{"formula": "HfNiP", "sg": "P-6m2", "case": "substitutional Cu on the Ni site (Cu_Ni), 1 out of 12", "xc": "r²SCAN+rVV10", "N(E) within ~0.4 eV of EF [states/eV per atom]": 0.445}